Simulation summary

ordered In<sub>2.5</sub>Ga<sub>0.5</sub>AlNP<sub>3</sub> in Cm, +2% strain along the [001] axis, no transverse cell relaxation by r2SCAN => avg. NN distance r<sub>NN</sub> 2.304 Å, d<sub>min</sub>(In–first shell) 2.172 Å, largest In–ligand distance in the first coordination shell 2.579 Å